SiO2 film on the Si(001) substrate in model 3, Si dangling bond (backed by two Si and one O) (charge 0; spin moment 1 μB; 0.8 Å into the Si from the interface; nearest its centre are Si at 0.0 Å, O at 1.6 Å and Si at 2.3 Å) in a stack / PBEsol on HSE06 geometries (remark: atoms' shifts narrowly missed their lab check; one small model of the interface) / change in initial-state Si 2p binding energy caused by the defect at one atom 4.0 Å from its centre 0.01 eV
HfO2/SiO2 bilayer on (110) silicon, Si dangling bond (backed by three Si, a centre of the Pb family) (charge -1; 0.4 Å into the Si from the Si/SiO2 interface at the channel's upper face; nearest its centre are Si at 0.0 Å, Si at 2.3 Å and Si at 2.3 Å) in a stack / PBEsol on HSE06 geometries (remark: atoms' shifts narrowly missed their lab check; one small model of the interface) / initial-state Si 2p BE shift due to the defect for the atom with the higher of 2 distinct values 4.1 Å from its center -0.18 eV / change in initial-state O 1s binding energy caused by the defect at one atom 4.1 Å from its centre -0.23 eV
SiO2/4H-SiC (polar faces, model 3), Si dangling bond (backed by three C) (charge 0; spin moment 1 μB; 0.7 Å into the 4H-SiC from the interface at the Si face (0001) of 4H-SiC; nearest its centre are Si at 0.0 Å, C at 1.9 Å and C at 1.9 Å) in a stack / PBEsol on HSE06 geometries (remark: atoms' shifts narrowly missed their lab check; one small model of the interface) / change in initial-state Si 2p binding energy caused by the defect at one atom 0.0 Å from its centre 0.15 eV / average initial-state C 1s BE shift due to the defect for 3 atoms 1.9 Å from its center 0.10 eV / average initial-state Si 2p BE shift due to the defect for 2 atoms 3.0 Å from its center 0.01 eV / average initial-state Si 2p BE shift due to the defect for 5 atoms 3.1 Å from its center 0.01 eV / change in initial-state Si 2p binding energy caused by the defect at one atom 3.2 Å from its centre 0.01 eV / change in initial-state Si 2p binding energy caused by the defect at one atom 3.3 Å from its centre 0.00 eV
SiO2/strained-Si0.75Ge0.25(001) (in-plane lattice constant of Si), Si dangling bond (backed by two Si and one O) (charge 0; spin moment 1 μB; 0.8 Å into the Si0.75Ge0.25 from the interface; nearest its centre are Si at 0.0 Å, O at 1.6 Å and Si at 2.3 Å) in a stack / PBEsol on HSE06 geometries (remark: atoms' shifts narrowly missed their lab check; one small model of the interface; the alloy is an ordered stand-in) / change in initial-state Si 2p binding energy caused by the defect at one atom 0.0 Å from its centre 0.32 eV / change in initial-state O 1s binding energy caused by the defect at one atom 1.6 Å from its centre 0.20 eV / defect-induced Si 2p core-level binding energy shift (initial-state approximation, single atom at 2.3 Å from the defect centre, lower-valued of 2 groups there) 0.00 eV / initial-state Si 2p BE shift due to the defect for the atom with the higher of 2 distinct values 2.3 Å from its center 0.14 eV / change in initial-state O 1s binding energy caused by the defect at one atom 3.1 Å from its centre 0.08 eV / change in initial-state Si 2p binding energy caused by the defect at one atom 3.2 Å from its centre 0.06 eV